DFT results

[LC-ωPBE-D3(BJ)/SMD//B3LYP-D4 with no outer waters] aqueous conversion of [Sn(C2H3N3)(H2O)3]²⁺ (distorted seesaw, singlet, ligand bound by 1 ring N, protonated at ring N) to [Sn(C2H3N3)(H2O)4]²⁺ (square pyramidal, singlet, ligand bound by 1 ring N, protonated at ring N), balanced by liquid water; ligand, in any protonation state: 1,2,4-triazole (remark: not checked against measurements): Gibbs energy change under standard-state conditions at 25 °C = 10.9 kJ mol⁻¹
[r²SCAN] planar-constrained hexagonal h-ZnO with 16.7% of the cations replaced by Na and 16.7% by Al, stress-free, one quasi-random Zn32Na8Al8O48 cell (remark: the same calculation in HSE06 missed its lab check): computed band-gap energy (counting any defect levels) = 1.43 eV
[transition-state theory on optB88-vdW//r2SCAN+rVV10] pristine (100) surface of TiN, tetrakis(dimethylamido)hafnium adsorbed on a full inhibitor layer of acetic acid (bound by AcOH → C2H3O2* + ½ H2; 5.6 per nm²), less one molecule per cell,, 1.78 nm² cell, gas at 10 Pa (remark: not checked against measurements; its electronic state is in doubt; with estimated vibrations): log10(θ) at adsorption-desorption equilibrium for the intact molecule, 250 °C, reactions ignored = -2.6
[GGA-PBEsol] barium-doped HfO2, monoclinic P21/c polymorph, 3.12% cation-site substitution, 1.56% of O sites vacant as compensation, clamped to the polar phase's (001) plane at 0% biaxial strain, in its own lowest orientation, one quasi-random Hf31BaO63 cell (remark: not checked against measurements): energy relative to the polar orthorhombic Pca2_1 film = -38.8 meV per formula unit
[transition-state theory on r2SCAN+rVV10] a single Cu adatom at a B step (with a triangular microfacet), with Ta in every second site of its edge, of Cu(111) (remark: this method missed its lab check on barriers; the adatom is metastable, as it's lower once it enters or rearranges the surface; the added element's arrangement is assumed; the prefactor is assumed, and may be tenfold off; only a scale, as the barrier is under 3 kT): frequency per pathway of exchange descent at the step edge at 250 °C = 1.7e+11 s⁻¹, frequency per pathway of exchange descent at the step edge at 400 °C = 2.9e+11 s⁻¹
[r2SCAN+rVV10] amorphous SiO2 surface at a coverage of 4.1 OH per nm², C atom (in C6H16N, which has no bond to the surface; bonded to 2 H, N and C; one of 3 alike) of reacted NEt3 (turned into C6H16N (with H from the slab, with no bond to the surface)), coverage 0.69 per nm² (remark: one small patch, and a learned potential made the glass; the surface is metastable, as it has a lower form; other products may be lower): carbon–hydrogen bond length = 1.09 Å, carbon–nitrogen bond length = 1.50 Å, bond length d(C-C) = 1.51 Å, height along the surface normal, measured from the adsorbate-free slab's topmost heavy atom = -1.3 Å
[r2SCAN + T-matrix and Boltzmann transport] cubic AlP, Al-site Cu, charge -2, no free-carrier scattering, 1e20 defects/cm³, 300 K, relaxation-time approximation (remark: this method missed its lab check on dopants that give free carriers; the defect's scattering is probably a little low): frequency below which phonons carry 50% of the heat = 2.2 THz, cutoff phonon mean free path for 50% accumulation of κ_lat = 260 nm
[r2SCAN+rVV10] a-TiO2 with a surface OH coverage of 4.1 per nm², TiCl4 adsorbed on a full inhibitor layer of bis(dimethylamino)dimethylsilane (bound by SiMe2(NMe2)2 + H* → SiC4H12N* + C2H7N; 2.0 per nm²), 1.46 nm² cell (remark: not checked against measurements; one patch of a glass that a learned potential made): molecular adsorption energy, E(surface + molecule) − E(surface) − E(molecule) = -0.58 eV
[HSE] theta-Al2O3, pair made of O-site N and a vacant Al site, in its lowest form at each charge (remark: the supercell may bias an open shell's anisotropy; not checked against measurements): change in formation energy per unit tensile biaxial strain in the (001) plane for charge state -2 with the Fermi level at the valence band maximum = 136 meV/%, slope of defect formation energy vs. tensile strain, uniaxial stress along [100], charge -2, Fermi level at the valence band edge = -44 meV/%
[HSE06 on r2SCAN geometries] amorphous InGaZnO4, In atom (bonded to 5 O; 3.24 Å from the defect) at interstitial H (charge -1; as H on metal; nearest metals Ga at 1.8 Å, In at 2.0 Å, Zn at 2.3 Å, Ga at 2.9 Å and In at 3.2 Å) (remark: such values missed their lab check, which had only other elements; a learned potential made the glass; usually not the lowest form at this charge; includes a lasting rearrangement of the glass): ¹¹⁵In quadrupolar coupling constant C_Q = 212 MHz
[scalar-relativistic MP2] an isolated pair of neutral Rh and Tl atoms, lowest electronic state found, relative to the separate atoms (remark: not checked against measurements): interaction energy at a separation of 0.4 Å = 8162.9 eV, interaction energy at a separation of 1 Å = 298.1 eV
[r2SCAN+rVV10] HfO2:(Al,F) in the polar Pca2₁ phase, 3.12% cation-site Al and 1.56% anion-site F, stress-free, one quasi-random Hf31AlO63F cell (remark: not checked against measurements): mean electronic dielectric constant = 4.66
[LAK on r2SCAN geometries] amorphous In-Ga-Zn oxide (In:Ga:Zn = 1:3:6), H atom (of a hydroxyl; nearest O at 0.966 and 2.18 Å; its O has Zn at 2.08 Å (which has 5 O), Zn at 2.15 Å (5 O), In at 2.32 Å (6 O)) at interstitial H (charge +1; as a hydroxyl; nearest metals Zn at 2.5 Å, Zn at 2.5 Å, Zn at 2.5 Å, In at 2.6 Å and Zn at 3.1 Å) (remark: such values missed their lab check, which had only other elements; a learned potential made the glass): electric quadrupole coupling constant C_Q of the ²H nucleus = 0.304 MHz, EFG asymmetry parameter η = 0.03
[ωB97M-V/SMD//B3LYP-D4 with no outer waters] aqueous conversion of [Ru(SO4)(H2O)5]⁺ (octahedral, doublet, ligand bound by 1 sulfuryl O) to [Ru(HSO4)(OH)(H2O)4]⁺ (octahedral, doublet, ligand bound by 1 sulfuryl O, protonated at sulfuryl O), balanced by liquid water; ligand, in any protonation state: sulfate (remark: not checked against measurements): Gibbs energy change under standard-state conditions at 25 °C = 10.0 kJ mol⁻¹
[ωB97M-V//PBE0-D3(BJ)] gaseous Ni(EtCp)2: multiplicity (2S + 1) of the ground state = 3
[DFT-LDA] wurtzite GaN co-doped with Ca (8.33% of cation sites) and Hf (8.33% of cation sites), (0001) film at +2% biaxial strain, one quasi-random Ga40Ca4Hf4N48 cell, single domain (remark: not checked against measurements): 33 component of the piezoelectric stress tensor e = 1.58 C/m², 31 component of the piezoelectric stress tensor e = -0.34 C/m², 15 component of the piezoelectric stress tensor e = -0.22 C/m², effective e31 of a clamped film = -0.96 C/m²
[HSE] cubic diamond (C), O at an interstitial site: shortest O–C bond length, q = 0 = 1.26 Å
[r2SCAN ΔSCF on r2SCAN+rVV10 geometries] Si(100)-(2×1):H,NH2 with one of each on every dimer and all NH2 along the same edge of the row, O atom (in CO; bonded to C; accepting an H bond from N) of reacted CO (turned into CH2NO (with NH2 from the slab, on Si)), coverage 0.85 per nm² (remark: other products may be lower; less sure, as electrons probably drifted into a level that the hole pulls down): O 1s core ionization energy (relative to the vacuum level of the surface with no adsorbate, calibrated using one experimental peak) = 534.96 eV
[optB88-vdW//rev-vdW-DF2] reaction TiCpCl3(g) + 12 Al(CH3)2Cl(g) + 5 H2(g) → Al3Ti(s) + 6 Al(CH3)Cl2(g) + 3 AlCl(g) + 23 CH3(g) (remark: this method missed its lab check, putting depositions too far uphill): electronic reaction energy ΔEr = 43.74 eV, Gibbs reaction energy at 200 °C, all gases at 1 bar each = 32.78 eV, Gibbs reaction energy at 300 °C, all gases at 1 bar each = 30.79 eV, Gibbs reaction energy at 400 °C, all gases at 1 bar each = 28.83 eV
[BEEF-vdW on rescaled rev-vdW-DF2 geometries] CsCl-type RuSi(110) slab with one B-for-Ru substitution 4.2 Å below its Ru/Si-terminated surface, B relaxes off the site (remark: the same calculation in rev-vdW-DF2 missed its lab check on pure metals): substitution energy E_sub with BH3 gas minus 3/2 H2 as the B reservoir and solid Ru as the Ru reservoir = 3.06 eV
[HSE06-D3(BJ)//r2SCAN+rVV10] Cu2O(100) with bridging OH at an areal density of 5.6/nm², standing in for copper's native oxide, reaction O-H* + SiMe3(NMe2) → O-SiMe3* + HNMe2 (SiMe3(NMe2) = (dimethylamino)trimethylsilane), 1.43 nm² cell (remark: not checked against measurements): reaction energy from the separated reactants to the adsorbed products = -1.92 eV, reaction energy including product desorption, relative to the separated reactants = -1.21 eV, energy required to desorb the gaseous product = 0.71 eV
[HSE06 (relaxed in HSE06)] interstitial Cl in amorphous In-Ga-Zn oxide (In:Ga:Zn = 3:2:1), at a site where it rests at charge -1 as a chloride ion, with Cl bonded to In at 2.47 Å, In at 2.57 Å, In at 2.82 Å, Fermi level at the conduction band minimum, against ½Cl2 (remark: a learned potential made the glass; not checked against measurements; one site in one model): E_form, charge state -1 = -0.46 eV
[r2SCAN-D4//ωB97X-D3(BJ)] gaseous FeCpH(CO), name: carbonyl(cyclopentadienyl)hydridoiron (remark: not checked against measurements; an electronic state is unsure): IE_v = 7.86 eV
[PBE0-D3(BJ)] gaseous ZrCl3(acac), acac: acetylacetonato: total dipole moment = 7.89 D, HOMO energy, E_HOMO = -8.01 eV, computed energy difference between the LUMO and the HOMO = 5.31 eV, vibrational zero-point energy = 306.0 kJ mol⁻¹, S°(298 K) = 512 J/(mol K), strongest infrared absorption peak, harmonic wavenumber = 1645 cm-1